Computed values

CaSmCrO₄ in Cmc2₁, no. 36 by r2SCAN+U -> cell volume per atom 12 Å3/atom
Cs₂LiMoCl₆ in Imm2, no. 44 by r2SCAN+U+rVV10 -> total magnetic moment per atom 0.0 μB/atom
NaIn₄Br₅ in Cmcm, no. 63 by r2SCAN+rVV10 -> enthalpy of formation -0.9 eV atom⁻¹
Rb₃Fe₂Cl₉ in P6₃mc, no. 186 by HSE06+D3 -> calculated band gap E_g 3.0 eV
YScPdCu in P4/nmm, no. 129 by r2SCAN meta-GGA -> cell volume per atom 19 Å3/atom
LiV2F6 in P-31c, element: V by r2SCAN+U+V (U and V by linear response) -> maximum atomic moment m_max within r²SCAN+U+V 2.31 μB
UNb2O8 in Cmm2 by r2SCAN meta-GGA -> enthalpy of formation -3.0 eV atom⁻¹
CsOsTeO6 in P4122, gap: HSE06, wavelength: 589, thickness: 500 by r2SCAN+rVV10 with independent particles and HSE06's gap -> polarization anisotropy of the absorption onset 0.03 eV, linear absorption coefficient at a wavelength of 589 nm 5.85 per μm, theoretical maximum solar cell efficiency for a film 500 nm thick 23.6 %, electronic contribution to the relative permittivity at the independent-particle level 5.61
SrAuOBr in R3m, no. 160 by DFT (PBE) -> enthalpy of formation -1.5 eV atom⁻¹
Th(AsO₄)Cl in C2/m, no. 12 by r2SCAN meta-GGA -> high-frequency dielectric constant ε_∞ (r2SCAN) 3.45
NaAlSi₂O₆ jadeite by r2SCAN meta-GGA -> enthalpy of formation -3.0 eV atom⁻¹ [measured: formation enthalpy = -3030.9 kJ/mol (jadeite, 298 K)]
YPdZn in P-62m, no. 189 by r2SCAN meta-GGA -> incompressibility 96 GPa
La₂NCl₃ in Ibam, no. 72 by HSE06 hybrid DFT -> total magnetic moment per atom 0.0 μB/atom
CaTi₂O₅ in Cmcm, no. 63 by r2SCAN meta-GGA -> total magnetic moment per atom 0.0 μB/atom
LiTlO in P3m1, no. 156 by HSE06 hybrid DFT -> calculated band gap E_g 1.6 eV
TlLuTe₂ in R-3m, no. 166 by r2SCAN meta-GGA -> mass density 7.79 g cm⁻³, energy above the lowest-energy combination of other phases -54 meV atom⁻¹, atomisation energy per atom 3.91 eV atom⁻¹ [measured: density = 7.73 g/cm³ (α-NaFeO2 type, X-ray density)]
HgTi₄WF₄ in Cm, no. 8 by r2SCAN+rVV10 -> cell volume per atom 14 Å3/atom
BeFe₂(SO₄)F₄ in Amm2, no. 38, start: r²SCAN by DFT (r2SCAN) -> r²SCAN bandgap before the G₀W₀ correction 1.16 eV
GdHBr in R-3m, no. 166 by r2SCAN+rVV10 -> cell volume per atom 21 Å3/atom
Ni₆Si₂B in P-62m, no. 189 by the RPA on formation and cohesion (on PBEsol's orbitals) -> random-phase-approximation (RPA) formation energy -0.38 eV atom⁻¹
LaNiSiH in I41md by DFT (PBE) -> mass density 6.02 g cm⁻³, energy above the lowest-energy combination of other phases 131 meV atom⁻¹, atomisation energy per atom 4.55 eV atom⁻¹, DOS(E_F) 0.72 per eV per atom
marinite LiFe(SO₄)₂ by r2SCAN meta-GGA -> cell volume per atom 11 Å3/atom
Cs2PtKr in Fm-3m by r2SCAN+rVV10 -> calculated minimum direct energy gap 1.89 eV
CsOH (caesium hydroxide) in Cmc2₁, no. 36 by r2SCAN meta-GGA -> cell volume per atom 19 Å3/atom